{"formula": "YScO3", "sg": "R3c", "case": "(11-20) surface, 8.3 Å film", "xc": "SevenNet-l3i5 (machine-learned potential)", "E_surf [J m-2]": 1.2}
{"formula": "orthorhombic Mo2Pt3Pd (110) surface", "sg": "Pmm2, #25", "case": "thickness t = 6.7 Å", "xc": "DFT (PBEsol)", "E_surf [J m-2]": 2.3}